Computed values

DFT (r2SCAN) run on Ni₄Cu₃Sn [Pmma, No. 51] finished: bare plasma frequency ωpl = 4.25 eV, root-mean-square Fermi velocity = 4.13 ×10⁵ m/s, figure of merit ρ0λ = 11.8 ×10⁻¹⁶ Ω m², lowest free-carrier plasma energy = 3.90 eV, largest intraband plasma frequency = 4.43 eV, product of bulk resistivity and mean free path (ρ0λ) along the optimal axis = 10.5 ×10⁻¹⁶ Ω m²
DFT (r2SCAN) run on ScZrSi [P4/nmm] finished: bare plasma frequency ωpl = 3.07 eV, root-mean-square Fermi velocity = 3.43 ×10⁵ m/s, figure of merit ρ0λ = 19.0 ×10⁻¹⁶ Ω m², lowest free-carrier plasma energy = 2.04 eV, largest intraband plasma frequency = 3.47 eV, product of bulk resistivity and mean free path (ρ0λ) along the optimal axis = 15.3 ×10⁻¹⁶ Ω m²
DFT (r2SCAN) run on HoCoC [P4₂/mmc, No. 131] finished: bare plasma frequency ωpl = 0.96 eV, root-mean-square Fermi velocity = 1.51 ×10⁵ m/s, figure of merit ρ0λ = 85.5 ×10⁻¹⁶ Ω m², lowest free-carrier plasma energy = 0.84 eV, largest intraband plasma frequency = 1.01 eV, product of bulk resistivity and mean free path (ρ0λ) along the optimal axis = 80.5 ×10⁻¹⁶ Ω m²
DFT (r2SCAN) run on Pd₃CuZn₂ [P4/mmm, No. 123] finished: bare plasma frequency ωpl = 6.37 eV, root-mean-square Fermi velocity = 9.40 ×10⁵ m/s, figure of merit ρ0λ = 11.9 ×10⁻¹⁶ Ω m², lowest free-carrier plasma energy = 5.95 eV, largest intraband plasma frequency = 7.14 eV, product of bulk resistivity and mean free path (ρ0λ) along the optimal axis = 9.25 ×10⁻¹⁶ Ω m²
r2SCAN+rVV10 run on BaLaAu₂Sb₂ [P6₃/mmc, No. 194] finished: bare plasma frequency ωpl = 1.89 eV, root-mean-square Fermi velocity = 3.17 ×10⁵ m/s, figure of merit ρ0λ = 46.8 ×10⁻¹⁶ Ω m², lowest free-carrier plasma energy = 1.44 eV, largest intraband plasma frequency = 2.08 eV, product of bulk resistivity and mean free path (ρ0λ) along the optimal axis = 39.6 ×10⁻¹⁶ Ω m²
DFT (r2SCAN) run on LiEuLuS₃ [C2/m, No. 12] finished: bare plasma frequency ωpl = 0.64 eV, root-mean-square Fermi velocity = 1.23 ×10⁵ m/s, figure of merit ρ0λ = 267 ×10⁻¹⁶ Ω m², lowest free-carrier plasma energy = 0.46 eV, largest intraband plasma frequency = 0.86 eV, product of bulk resistivity and mean free path (ρ0λ) along the optimal axis = 154 ×10⁻¹⁶ Ω m²
DFT (r2SCAN) run on Ho₃Ag₄Sn₄ [Immm, No. 71] finished: bare plasma frequency ωpl = 2.98 eV, root-mean-square Fermi velocity = 6.15 ×10⁵ m/s, figure of merit ρ0λ = 37.1 ×10⁻¹⁶ Ω m², lowest free-carrier plasma energy = 2.16 eV, largest intraband plasma frequency = 3.70 eV, product of bulk resistivity and mean free path (ρ0λ) along the optimal axis = 26.7 ×10⁻¹⁶ Ω m²
DFT (r2SCAN) run on BaPt₂Cu [R-3m, No. 166] finished: bare plasma frequency ωpl = 4.98 eV, root-mean-square Fermi velocity = 6.44 ×10⁵ m/s, figure of merit ρ0λ = 14.0 ×10⁻¹⁶ Ω m², lowest free-carrier plasma energy = 2.20 eV, largest intraband plasma frequency = 5.90 eV, product of bulk resistivity and mean free path (ρ0λ) along the optimal axis = 9.96 ×10⁻¹⁶ Ω m²
DFT (r2SCAN) run on BaNi2In [R-3m] finished: bare plasma frequency ωpl = 3.80 eV, root-mean-square Fermi velocity = 4.47 ×10⁵ m/s, figure of merit ρ0λ = 16.7 ×10⁻¹⁶ Ω m², lowest free-carrier plasma energy = 1.70 eV, largest intraband plasma frequency = 4.49 eV, product of bulk resistivity and mean free path (ρ0λ) along the optimal axis = 12.3 ×10⁻¹⁶ Ω m²
r2SCAN+rVV10 run on ScTe [P4/nmm, No. 129] finished: bare plasma frequency ωpl = 3.57 eV, root-mean-square Fermi velocity = 4.48 ×10⁵ m/s, figure of merit ρ0λ = 18.3 ×10⁻¹⁶ Ω m², lowest free-carrier plasma energy = 1.73 eV, largest intraband plasma frequency = 4.20 eV, product of bulk resistivity and mean free path (ρ0λ) along the optimal axis = 13.8 ×10⁻¹⁶ Ω m²
DFT (r2SCAN) run on Cu₃Al [I4/mmm, No. 139] finished: bare plasma frequency ωpl = 8.47 eV, root-mean-square Fermi velocity = 10.4 ×10⁵ m/s, figure of merit ρ0λ = 7.47 ×10⁻¹⁶ Ω m², lowest free-carrier plasma energy = 8.08 eV, largest intraband plasma frequency = 8.66 eV, product of bulk resistivity and mean free path (ρ0λ) along the optimal axis = 7.42 ×10⁻¹⁶ Ω m²
DFT (r2SCAN) run on La₅Cu [P4/mmm, No. 123] finished: bare plasma frequency ωpl = 3.05 eV, root-mean-square Fermi velocity = 3.05 ×10⁵ m/s, figure of merit ρ0λ = 17.4 ×10⁻¹⁶ Ω m², lowest free-carrier plasma energy = 1.99 eV, largest intraband plasma frequency = 3.45 eV, product of bulk resistivity and mean free path (ρ0λ) along the optimal axis = 13.7 ×10⁻¹⁶ Ω m²
DFT (r2SCAN) run on BiReO4 [Cmcm] finished: bare plasma frequency ωpl = 3.70 eV, root-mean-square Fermi velocity = 6.55 ×10⁵ m/s, figure of merit ρ0λ = 23.8 ×10⁻¹⁶ Ω m², lowest free-carrier plasma energy = 0.66 eV, largest intraband plasma frequency = 4.96 eV, product of bulk resistivity and mean free path (ρ0λ) along the optimal axis = 13.8 ×10⁻¹⁶ Ω m²
r2SCAN+rVV10 run on Sn5SbSe7 [Cmcm] finished: bare plasma frequency ωpl = 2.15 eV, root-mean-square Fermi velocity = 3.57 ×10⁵ m/s, figure of merit ρ0λ = 42.2 ×10⁻¹⁶ Ω m², lowest free-carrier plasma energy = 1.78 eV, largest intraband plasma frequency = 2.52 eV, product of bulk resistivity and mean free path (ρ0λ) along the optimal axis = 32.4 ×10⁻¹⁶ Ω m²
DFT (r2SCAN) run on Hf₅Nb [P-62m, No. 189] finished: bare plasma frequency ωpl = 3.23 eV, root-mean-square Fermi velocity = 2.80 ×10⁵ m/s, figure of merit ρ0λ = 14.4 ×10⁻¹⁶ Ω m², lowest free-carrier plasma energy = 2.96 eV, largest intraband plasma frequency = 3.72 eV, product of bulk resistivity and mean free path (ρ0λ) along the optimal axis = 10.3 ×10⁻¹⁶ Ω m²
DFT (r2SCAN) run on Sc3Mg5 [Im-3m] finished: bare plasma frequency ωpl = 2.75 eV, root-mean-square Fermi velocity = 3.05 ×10⁵ m/s, figure of merit ρ0λ = 22.3 ×10⁻¹⁶ Ω m²